DFT results

Within RPBE//rev-vdW-DF2, the reaction cyclo[C(CF₃)CHC(CF₃)OSiO]* → SiOC(CF₃)(CHC(CF₃)(O))* on Cu(111) (remark: only an estimate, as no saddle converged; the top lies below the separated reactants or products) is found to have an activation energy (Ea) relative to the adsorbed reactant state of 1.13 eV.
A substitutional Au impurity at the Ge site in rutile germanium dioxide [P4₂/mnm] (charge -1, spin 1, about D2h symmetry, nucleus: Ge with 6 O at 1.81 to 1.92 Å, 3.47 Å from the atom with the most spin, mean of 4 alike) was studied in PBEsol on HSE06 geometries, where its e²qQ/h of ⁷³Ge equals 28.4 MHz and its spin density integrated over the atom's Voronoi cell equals 0.007 electrons.
The Ge-Mg pair (Ge_In–Mg_In) in bixbyite indium oxide [Ia3̄] (charge +1, spin 1/2, on the In site with 6 O at a mean 2.18 Å and the In site with 6 O at a mean 2.19 Å, about C1 symmetry, nucleus: O with 1 Mg at 2.09 Å and 3 In at 2.21 to 2.23 Å, 2.53 Å from the atom with the most spin) was studied in r2SCAN on HSE06 geometries (remark: a lower, rearranged state exists; in a test radical the isotropic part was over 25% off the all-electron value), where its a_iso(¹⁷O) equals -38.7 MHz and its ¹⁷O anisotropic HFCC A_aniso (A∥ = A_iso + 2A_aniso) equals -31.1 MHz.
Within DD-PBE0 on HSE06 geometries, a substitutional Fe impurity at the Mg site in B1 magnesium oxide (charge 0, spin 2, about C2h symmetry) is found to have a total spin-up minus spin-down population of the Fe atoms of 3.71 electrons, a total spin-up minus spin-down population of the Mg atoms of 0.01 electrons and a total spin-up minus spin-down population of the O atoms of 0.29 electrons.
Within HSE06 on r2SCAN geometries, an O atom (of a hydroxyl; neighbours Zn at 2.01 Å (which has 4 O), Zn at 2.01 Å (4 O), Zn at 2.04 Å (4 O); H at 0.977 Å; 0.98 Å from the defect) at interstitial H (charge +1; as a hydroxyl; nearest metals Zn at 2.4 Å, Zn at 2.5 Å, Zn at 2.6 Å, Zn at 2.6 Å and Ga at 2.8 Å) in amorphous Ga-Zn-O with Ga:Zn = 1:5 (remark: such values missed their lab check; a learned potential made the glass) is found to have a ¹⁷O quadrupolar coupling constant C_Q of -5.66 MHz and an electric field gradient asymmetry parameter of 0.24.
Within RPBE on rescaled r2SCAN geometries, O migration by the interstitial mechanism in V2N [P-31m] (remark: not checked against measurements) is found to have an activation energy for migration in the (001) plane neglecting zero-point energy of 1.46 eV and an Em in the (001) plane (incl. r2SCAN ZPE) of 1.43 eV.
Within r2SCAN ΔSCF on HSE06 geometries, a Si atom (bonded to 3 O at 1.61 to 1.66 Å and 1 Si at 2.48 Å; 1.3 Å from the defect's centre; 4.0 Å into the amorphous SiO2 from the interface at the C face (000-1) of 4H-SiC) at an O vacancy (charge 0; 4.3 Å into the amorphous SiO2 from the interface at the C face (000-1) of 4H-SiC) in a stack of 4H-SiC substrate with its polar faces covered by nitrided SiO₂ (remark: atoms' shifts narrowly missed their lab check; one small model of the interface; the frozen core made Si's shifts 12% too large in test molecules) is found to have a XPS binding-energy shift of Si 2p from the same atom's defect-free value of -0.64 eV.
Within PBEsol on rescaled r2SCAN geometries, H trapped at a vacancy of N in tantalum nitride Ta₅N₆ [P6₃/mcm] (remark: not checked against measurements; the real crystal is probably full of vacancies, unlike this ideal one) is found to have a log₁₀ cv for 50% H trapping at 100 °C (cv in vacancies per host atom) of -19.7, a log₁₀ cv for 50% H trapping at 400 °C (cv in vacancies per host atom) of -11.1 and a log₁₀ cv for 50% H trapping at 800 °C (cv in vacancies per host atom) of -7.2.
outward diffusion of N at the Sc-terminated ScSi(010) surface (axes c < a < b, the most weakly bound atom of an adsorbed layer of 10.3 N atoms/nm² (6 per cell), with the others left on the surface, from its most stable site 2.15 to 4.3 Å deep to that up to 2.15 Å deep) was studied in BEEF-vdW on rescaled rev-vdW-DF2 geometries (remark: not checked against measurements; a host atom moved far off its site), where its overall activation energy (no ZPE) equals 1.21 eV.
Within PBE0-D3(BJ)//ωB97X-D3(BJ), the gas-phase ligand exchange Ni(dmap)2 + Si2H6 → NiH(dmap) + CH3N(CH3)CH2CH(CH3)OSiH2SiH3 (dmap: 1-dimethylamino-2-propoxide) (remark: not checked against measurements) is found to have an enthalpy of reaction at 298 K of 75.0 kJ/mol.
BOC(CH₃)(CHC(CH₃)(O))* → acac* + B* on the Pt(111) surface (acac: acetylacetonate) was studied in harmonic transition-state theory on rev-vdW-DF2 (remark: this method missed its lab check on barriers), where its base-10 logarithm of the forward reaction rate constant in s⁻¹ at 200 °C equals -3.9, its base-10 logarithm of the forward reaction rate constant in s⁻¹ at 300 °C equals -0.8, its base-10 logarithm of the forward reaction rate constant in s⁻¹ at 400 °C equals 1.4 and its base-10 logarithm of the per-site reverse rate constant in s⁻¹ at 300 °C and unit coverages equals 11.4.
Within hybrid DFT (HSE06), Re on a lattice site in cubic diamond (carbon) (net spin 2 μB at charge +1 and 1 μB at charge 0) (remark: such values missed their lab check) is found to have a PL FWHM (0 K, electron capture, initial charge +1) of 0.14 eV and an emission FWHM at 0 K for hole capture in charge state 0 of 0.13 eV.